Computed values

Task: estimate the scalar-relativistic MP2 result for the isolated neutral Ag–In diatomic system (head-on impact, CM-frame energies, lowest electronic state obtained) (remark: not checked against measurements).
Answer: minimum internuclear distance at a collision energy of 1 eV 2.005 angstrom, minimum internuclear distance at a collision energy of 3 eV 1.902 angstrom, minimum internuclear distance at a collision energy of 10 eV 1.715 angstrom, minimum internuclear distance at a collision energy of 30 eV 1.496 angstrom, minimum internuclear distance at a collision energy of 100 eV 1.227 angstrom and minimum internuclear distance at a collision energy of 300 eV 0.968 angstrom

Q: What does scalar-relativistic CCSD(T) give for the isolated neutral Fe–Se diatomic system (head-on impact, CM-frame energies, lowest electronic state obtained) (remark: not checked against measurements)?
A: The minimum internuclear distance at a collision energy of 1 eV is 1.682 angstrom, the minimum internuclear distance at a collision energy of 3 eV is 1.611 angstrom, the minimum internuclear distance at a collision energy of 10 eV is 1.459 angstrom, the minimum internuclear distance at a collision energy of 30 eV is 1.255 angstrom, the minimum internuclear distance at a collision energy of 300 eV is 0.787 angstrom and the minimum internuclear distance at a collision energy of 1000 eV is 0.558 angstrom.

Task: estimate the scalar-relativistic Hartree-Fock result for the isolated neutral O–Se diatomic system (head-on impact, CM-frame energies, lowest electronic state obtained) (remark: not checked against measurements).
Answer: minimum internuclear distance at a collision energy of 1000 eV 0.4098 angstrom and minimum internuclear distance at a collision energy of 3000 eV 0.2639 angstrom

Q: What does scalar-relativistic MP2 give for an isolated pair of neutral Li and Cl atoms (lowest electronic state found, head-on collision, by centre-of-mass energy) (remark: not checked against measurements)?
A: The minimum internuclear distance at a collision energy of 1000 eV is 0.2299 angstrom.

Task: estimate the scalar-relativistic r2SCAN result for an isolated pair of neutral Tc and Hg atoms (lowest electronic state found, head-on collision, by centre-of-mass energy) (remark: not checked against measurements; r2SCAN's free Tc atom has a configuration that isn't the lowest in CCSD(T)).
Answer: minimum internuclear distance at a collision energy of 1 eV 2.235 angstrom, minimum internuclear distance at a collision energy of 3 eV 2.063 angstrom, minimum internuclear distance at a collision energy of 10 eV 1.805 angstrom, minimum internuclear distance at a collision energy of 30 eV 1.536 angstrom and minimum internuclear distance at a collision energy of 100 eV 1.231 angstrom

Q: What does scalar-relativistic CCSD(T) give for the isolated neutral Ca–As diatomic system (head-on impact, CM-frame energies, lowest electronic state obtained) (remark: not checked against measurements)?
A: The minimum internuclear distance at a collision energy of 1000 eV is 0.531 angstrom and the minimum internuclear distance at a collision energy of 3000 eV is 0.3623 angstrom.

Q: What does scalar-relativistic Hartree-Fock give for the isolated neutral Mo–W diatomic system (head-on impact, CM-frame energies, lowest electronic state obtained) (remark: not checked against measurements; lacks spin-orbit coupling, which matters here)?
A: The minimum internuclear distance at a collision energy of 3 eV is 1.951 angstrom, the minimum internuclear distance at a collision energy of 10 eV is 1.636 angstrom, the minimum internuclear distance at a collision energy of 30 eV is 1.400 angstrom and the minimum internuclear distance at a collision energy of 100 eV is 1.158 angstrom.

Task: estimate the scalar-relativistic ωB97M-V result for an isolated pair of neutral Br and Au atoms (lowest electronic state found, head-on collision, by centre-of-mass energy) (remark: not checked against measurements).
Answer: minimum internuclear distance at a collision energy of 1 eV 1.861 angstrom, minimum internuclear distance at a collision energy of 3 eV 1.785 angstrom, minimum internuclear distance at a collision energy of 10 eV 1.630 angstrom, minimum internuclear distance at a collision energy of 30 eV 1.428 angstrom, minimum internuclear distance at a collision energy of 100 eV 1.173 angstrom and minimum internuclear distance at a collision energy of 300 eV 0.942 angstrom

Task: estimate the scalar-relativistic Hartree-Fock result for an isolated pair of neutral Mn and Zn atoms (lowest electronic state found, head-on collision, by centre-of-mass energy) (remark: not checked against measurements).
Answer: minimum internuclear distance at a collision energy of 1 eV 2.470 angstrom, minimum internuclear distance at a collision energy of 3 eV 2.017 angstrom, minimum internuclear distance at a collision energy of 10 eV 1.610 angstrom, minimum internuclear distance at a collision energy of 30 eV 1.291 angstrom, minimum internuclear distance at a collision energy of 100 eV 0.991 angstrom and minimum internuclear distance at a collision energy of 300 eV 0.741 angstrom

Task: estimate the scalar-relativistic CCSD(T) result for the isolated neutral Rh–Pt diatomic system (head-on impact, CM-frame energies, lowest electronic state obtained) (remark: not checked against measurements; lacks spin-orbit coupling, which matters here).
Answer: minimum internuclear distance at a collision energy of 1 eV 1.843 angstrom, minimum internuclear distance at a collision energy of 3 eV 1.773 angstrom, minimum internuclear distance at a collision energy of 10 eV 1.630 angstrom, minimum internuclear distance at a collision energy of 30 eV 1.440 angstrom and minimum internuclear distance at a collision energy of 100 eV 1.194 angstrom

Task: estimate the scalar-relativistic ωB97M-V result for the isolated neutral Ar–Se diatomic system (head-on impact, CM-frame energies, lowest electronic state obtained) (remark: not checked against measurements).
Answer: minimum internuclear distance at a collision energy of 1 eV 2.435 angstrom, minimum internuclear distance at a collision energy of 3 eV 1.896 angstrom, minimum internuclear distance at a collision energy of 10 eV 1.582 angstrom, minimum internuclear distance at a collision energy of 30 eV 1.321 angstrom, minimum internuclear distance at a collision energy of 100 eV 1.035 angstrom and minimum internuclear distance at a collision energy of 300 eV 0.765 angstrom

Task: estimate the scalar-relativistic r2SCAN result for the isolated neutral V–Ag diatomic system (head-on impact, CM-frame energies, lowest electronic state obtained) (remark: not checked against measurements; r2SCAN's free V atom has a configuration that isn't the lowest in CCSD(T)).
Answer: minimum internuclear distance at a collision energy of 1 eV 1.925 angstrom, minimum internuclear distance at a collision energy of 3 eV 1.795 angstrom, minimum internuclear distance at a collision energy of 10 eV 1.568 angstrom, minimum internuclear distance at a collision energy of 30 eV 1.325 angstrom, minimum internuclear distance at a collision energy of 100 eV 1.049 angstrom and minimum internuclear distance at a collision energy of 300 eV 0.816 angstrom

Task: estimate the scalar-relativistic LDA result for an isolated pair of neutral Sr and Nb atoms (lowest electronic state found, head-on collision, by centre-of-mass energy) (remark: not checked against measurements).
Answer: minimum internuclear distance at a collision energy of 1 eV 2.011 angstrom, minimum internuclear distance at a collision energy of 3 eV 1.876 angstrom, minimum internuclear distance at a collision energy of 10 eV 1.666 angstrom, minimum internuclear distance at a collision energy of 30 eV 1.436 angstrom, minimum internuclear distance at a collision energy of 100 eV 1.157 angstrom and minimum internuclear distance at a collision energy of 300 eV 0.905 angstrom

Task: estimate the scalar-relativistic Hartree-Fock result for the isolated neutral V–In diatomic system (head-on impact, CM-frame energies, lowest electronic state obtained) (remark: not checked against measurements).
Answer: minimum internuclear distance at a collision energy of 1000 eV 0.607 angstrom and minimum internuclear distance at a collision energy of 3000 eV 0.4228 angstrom

Task: estimate the scalar-relativistic r2SCAN result for the isolated neutral Pd–Cs diatomic system (head-on impact, CM-frame energies, lowest electronic state obtained) (remark: not checked against measurements).
Answer: minimum internuclear distance at a collision energy of 1000 eV 0.725 angstrom and minimum internuclear distance at a collision energy of 3000 eV 0.524 angstrom

Task: estimate the scalar-relativistic MP2 result for the isolated neutral Mg–Ti diatomic system (head-on impact, CM-frame energies, lowest electronic state obtained) (remark: not checked against measurements).
Answer: minimum internuclear distance at a collision energy of 1000 eV 0.4193 angstrom and minimum internuclear distance at a collision energy of 3000 eV 0.2637 angstrom

Task: estimate the scalar-relativistic LDA result for the isolated neutral Ag–Te diatomic system (head-on impact, CM-frame energies, lowest electronic state obtained) (remark: not checked against measurements).
Answer: minimum internuclear distance at a collision energy of 1000 eV 0.721 angstrom and minimum internuclear distance at a collision energy of 3000 eV 0.522 angstrom

Q: What does scalar-relativistic Hartree-Fock give for the isolated neutral He–Zr diatomic system (head-on impact, CM-frame energies, lowest electronic state obtained) (remark: not checked against measurements)?
A: The minimum internuclear distance at a collision energy of 1 eV is 1.735 angstrom, the minimum internuclear distance at a collision energy of 3 eV is 1.481 angstrom, the minimum internuclear distance at a collision energy of 10 eV is 1.201 angstrom, the minimum internuclear distance at a collision energy of 30 eV is 0.924 angstrom, the minimum internuclear distance at a collision energy of 100 eV is 0.644 angstrom and the minimum internuclear distance at a collision energy of 300 eV is 0.4421 angstrom.

Q: What does scalar-relativistic r2SCAN give for an isolated pair of neutral H and Re atoms (lowest electronic state found, head-on collision, by centre-of-mass energy) (remark: not checked against measurements; lacks spin-orbit coupling, which matters here)?
A: The minimum internuclear distance at a collision energy of 1 eV is 1.183 angstrom, the minimum internuclear distance at a collision energy of 3 eV is 1.107 angstrom, the minimum internuclear distance at a collision energy of 10 eV is 0.953 angstrom, the minimum internuclear distance at a collision energy of 30 eV is 0.762 angstrom and the minimum internuclear distance at a collision energy of 100 eV is 0.545 angstrom.

Task: estimate the scalar-relativistic LDA result for the isolated neutral Ge–Cs diatomic system (head-on impact, CM-frame energies, lowest electronic state obtained) (remark: not checked against measurements).
Answer: minimum internuclear distance at a collision energy of 1 eV 2.194 angstrom, minimum internuclear distance at a collision energy of 3 eV 2.029 angstrom, minimum internuclear distance at a collision energy of 10 eV 1.768 angstrom, minimum internuclear distance at a collision energy of 30 eV 1.491 angstrom, minimum internuclear distance at a collision energy of 100 eV 1.173 angstrom and minimum internuclear distance at a collision energy of 300 eV 0.909 angstrom

Task: estimate the scalar-relativistic CCSD(T) result for an isolated pair of neutral Sr and Sb atoms (lowest electronic state found, head-on collision, by centre-of-mass energy) (remark: not checked against measurements).
Answer: minimum internuclear distance at a collision energy of 1 eV 2.422 angstrom, minimum internuclear distance at a collision energy of 3 eV 2.195 angstrom, minimum internuclear distance at a collision energy of 10 eV 1.881 angstrom, minimum internuclear distance at a collision energy of 30 eV 1.568 angstrom, minimum internuclear distance at a collision energy of 100 eV 1.235 angstrom and minimum internuclear distance at a collision energy of 300 eV 0.950 angstrom

Q: What does scalar-relativistic ωB97M-V give for the isolated neutral H–Pb diatomic system (head-on impact, CM-frame energies, lowest electronic state obtained) (remark: not checked against measurements)?
A: The minimum internuclear distance at a collision energy of 300 eV is 0.3871 angstrom, the minimum internuclear distance at a collision energy of 1000 eV is 0.2305 angstrom and the minimum internuclear distance at a collision energy of 3000 eV is 0.1341 angstrom.

Q: What does scalar-relativistic Hartree-Fock give for the isolated neutral Ti–Ba diatomic system (head-on impact, CM-frame energies, lowest electronic state obtained) (remark: not checked against measurements)?
A: The minimum internuclear distance at a collision energy of 3 eV is 2.297 angstrom, the minimum internuclear distance at a collision energy of 10 eV is 1.839 angstrom, the minimum internuclear distance at a collision energy of 30 eV is 1.498 angstrom, the minimum internuclear distance at a collision energy of 100 eV is 1.159 angstrom, the minimum internuclear distance at a collision energy of 300 eV is 0.882 angstrom and the minimum internuclear distance at a collision energy of 1000 eV is 0.616 angstrom.

Task: estimate the scalar-relativistic MP2 result for an isolated pair of neutral Tc and In atoms (lowest electronic state found, head-on collision, by centre-of-mass energy) (remark: not checked against measurements).
Answer: minimum internuclear distance at a collision energy of 1 eV 2.110 angstrom, minimum internuclear distance at a collision energy of 3 eV 1.956 angstrom, minimum internuclear distance at a collision energy of 10 eV 1.740 angstrom, minimum internuclear distance at a collision energy of 30 eV 1.484 angstrom, minimum internuclear distance at a collision energy of 100 eV 1.196 angstrom and minimum internuclear distance at a collision energy of 300 eV 0.939 angstrom